Simulation summary

## conversion of Ti(CH3CH(CH2)CH3)F3* + H* to TiF3* + CH3CH(CH3)CH3* over the Al-terminated (110) surface of Al3Ti
r2SCAN+rVV10//rev-vdW-DF2 results
remark: this method puts whole depositions too far uphill; may include the slab's own magnetism
reaction energy for separately adsorbed reactants and products: -0.03 eV

## AlF2(a) → AlF(a) + F(a) on the W(110) facet
optB88-vdW//rev-vdW-DF2 results
remark: this method puts whole depositions too far uphill
reaction energy for separately adsorbed reactants and products: 0.27 eV

## bare (0001) face of ruthenium, reaction RuCp2 → C10H9Ru* + H* (by C-H scission; RuCp2 = bis(cyclopentadienyl)ruthenium) at a full inhibitor layer of ethanol (bound by EtOH → C2H5O* + ½ H2; 5.7 per nm²), 1.57 nm² cell
r2SCAN+rVV10 results
remark: not checked against measurements; the inhibitors move aside, over an unknown barrier
E(adsorbed products) − E(separated reactants): -0.10 eV

## the reaction NbI4* → NbI3* + I* on Si-terminated NbSi2(10-12)
RPBE//rev-vdW-DF2 results
remark: this method puts whole depositions too far uphill; the surface itself rearranges
reaction energy for separately adsorbed reactants and products: -0.63 eV